First-principles data

NaTlBeF4 (No. 11) by r²SCAN + spin-orbit coupling => Eg (r2SCAN+SOC) 4.96 eV